With WC, we obtain for a cubic GeTe(100) slab (17.9 Å thick film) (remark: doubtful: it includes the strain energy of another functional's geometry) a surface energy of 0.20 J/m².